First-principles data

According to GGA-PBE, the As_Ru (q = 0) defect in marcasite-type ruthenium diarsenide in Pnnm (supercell size: 24 atoms, chemical potential limit: Ru-rich) has an E_f of 4.32 eV.
At the PET-OMat-S (machine-learned potential) level, a neutral S-on-Se antisite (site 1 of 3) in Mo2SSe3 in P3m1 (24-atom cell, from the pure elements) (remark: doubtful: it includes the strain energy of another functional's geometry) shows an E_f of -0.39 eV.
According to DFT-LDA, the Na_i (q = 0) defect in NaLaNi4Si2 in P-6m2 (vs. pure elements, 32 atoms/cell) (remark: doubtful: it includes the strain energy of another functional's geometry) has an E_f of -0.16 eV.
At the GGA-PBE level, the Y_i (q = 0) defect in rocksalt yttrium arsenide in Fm-3m (supercell size: 32 atoms, chemical potential limit: Y-rich) (remark: doubtful: it includes the strain energy of another functional's geometry) shows an E_f of 4.59 eV.
According to SevenNet-l3i5+D3(BJ) (machine-learned potential), a neutral Zn vacancy (site 1 of 4) in Hg2Zn4S5Se in Cm (36-atom cell, from the pure elements) has an E_f of 2.53 eV.
According to PET-OMat-S (machine-learned potential), the Cu_i (q = 0) defect in 2H-germanium (vs. pure elements, 48 atoms/cell) has an E_f of 1.47 eV.
At the DFT-LDA level, a neutral S vacancy in NbS2 in P63/mmc (24-atom cell, S-rich) (remark: doubtful: it includes the strain energy of another functional's geometry) shows an E_f of 2.62 eV.
According to PET-OMat-S (machine-learned potential), the Sb_As (q = 0) defect in InAlAsSb in R3m (vs. pure elements, 28 atoms/cell) has an E_f of 0.47 eV.